Within r²SCAN, AuIn₃P₂Te₂ [P-4m2] is found to have a shear modulus (Hill average) of 22.12 GPa, a Young's modulus (Hill average) of 58.84 GPa, an elastic constant C11 of 90.93 GPa, an elastic constant C12 of 32.98 GPa, an elastic constant C13 of 48.26 GPa and an elastic constant C33 of 78.68 GPa.
Within vdW-DF-cx, Fe3Ni [P4/mmm] is found to have a formation energy of 0.04 eV per atom.
In₂AlN₂As [P3m1] (+1% biaxial strain in the (0001) plane) was studied in r²SCAN, where its lattice constant a equals 3.684 Å, its lattice constant c equals 18.12 Å, its density equals 5.608 g/cm³, its mean distance to the nearest neighbour equals 2.123 Å, its shortest distance from As to its first shell of neighbours equals 2.352 Å and its longest distance from As to its first shell of neighbours equals 2.674 Å.
Zr₁₂In₂SnBi [Fm-3] was studied in PBEsol, where its formation energy equals -0.31 eV per atom.
PdZn₄ [Immm] was studied in HSE06 (remark: doubtful: it relaxed to a cell whose proportions differ from the given one's by over 8%), where its volume equals 14.7 Å³ per atom.
ordered Hf₀.₅Zr₀.₅O₂ [I4₁/a] was studied in PBEsol, where its lattice constant a equals 5.048 Å, its lattice constant c equals 10.31 Å, its density equals 8.439 g/cm³, its mean distance to the nearest neighbour equals 2.060 Å and its shortest distance from Zr to another atom equals 2.078 Å.
KZnAs [P63/mmc] (on the lattice of RbZnAs) was studied in r2SCANh, where its theoretical smallest direct gap equals 0.944 eV.
Within rSCAN, MnIr₂Ge [Fm-3m] is found to have a density of states within about 0.2 eV of the Fermi level of 0.306 states/eV per atom, a mean Fermi velocity of 5.202 10⁵ m/s, a spin polarisation near the Fermi level of 95.17 % and a largest spin moment on one atom of 3.733 μB.
Within HSE06, PbCdSe2 [P4/mmm] (remark: doubtful: it includes the strain energy of another functional's geometry) is found to have a formation energy of -0.20 eV per atom.
Sc2CoVO6 [R3] was studied in HLE16, where its net magnetic moment equals 0.40 μB per atom.
Co₂TiCu₂ [R-3m] was studied in EAM (force field) (remark: without LO-TO splitting), where its highest zone-center phonon frequency equals 310 cm⁻¹.
Within HISS, Fe₇InN₂ [Fm-3m] (-0.75% biaxial strain in the (001) plane) is found to have a largest spin moment on one atom of 3.082 μB.
Within LDA, VPt₃Zn₂ [P4/mmm] (+1.6% biaxial strain in the (001) plane) is found to have a density of states within about 0.2 eV of the Fermi level of 0.547 states/eV per atom.
Within HSE06, MgHfZn [P4/nmm] is found to have a theoretical band gap of 0.00 eV.
Mn₂Ir₄TlAl [P4/mmm] was studied in rVV10 (remark: not the ground state), where its lowest optical phonon at the zone centre (negative if imaginary) equals 84.79 cm⁻¹.
Within HLE16, Cs₂TeO₂F₄ [I4/mmm] is found to have a mean electron effective mass of 2.41 electron masses.
β-MoB was studied in r²SCAN, where its longest distance from B to its first shell of neighbours equals 1.847 Å.
ScIn₂SiS₂ [C2/c] (at 1 GPa) was studied in r²SCAN, where its density of states within about 0.4 eV of the Fermi level equals 0.248 states/eV per atom.
TaMo [Fd-3m] was studied in HSE06, where its bulk modulus equals 247 GPa.
Ca₃As₂ [P6₃/mmc] was studied in GLLB-SC, where its theoretical band gap equals 3.05 eV.
Within rSCAN, WMoPt2 [Cmmm] is found to have a formation energy of -0.22 eV per atom.
Sn₂PTeSe₃ [C2] was studied in PBEsol, where its volume equals 27.3 Å³ per atom.
Within HSE06, ordered NaBa₀.₅Sr₀.₅BO₃ [Cm] (+2% biaxial strain in the (100) plane, other dimensions held) is found to have a mean distance to the nearest neighbour of 1.763 Å, a shortest distance from Ba to its first shell of neighbours of 2.730 Å and a longest distance from Ba to its first shell of neighbours of 3.491 Å.
NiPd₅Si₃ [I-4m2] (-1.5% uniaxial strain along [100]) was studied in SevenNet-l3i5 (machine-learned potential), where its energy relative to the unstrained cell equals 1.265 meV/atom and its uniaxial stress, positive in tension equals -1.726 GPa.
Within SevenNet-l3i5 (machine-learned potential), Ta₂MoPd₉ [P4/mmm] is found to have a formation energy of -0.28 eV per atom.
Within r²SCAN, Pd₁₂In₃Sn [P4/mmm] is found to have a formation energy of -0.48 eV per atom.
Within LDA, CsAgAu₂Se₂ [C2/m] is found to have a hole mass (harmonic mean over directions) of 0.527 m_e.
Within SevenNet-0 (machine-learned potential), Mg2AgGaTe3Se [Cm] is found to have a volume of 31.2 Å³ per atom.
LaBi [P4/mmm] (at 4.5 GPa) was studied in r²SCAN, where its change in volume equals -6.831 %.
Within HSE12s, BaSe₆ [C2/c] is found to have a theoretical smallest direct gap of 0.550 eV.
YAsTe [Pnma] (+4.5% shear strain between [001] and [100]) was studied in optB88-vdW, where its theoretical band gap equals 0.00 eV.
Within MS-PBEl, WMg₆ [Fm-3m] is found to have a density of states within about 0.2 eV of the Fermi level of 1.085 states/eV per atom.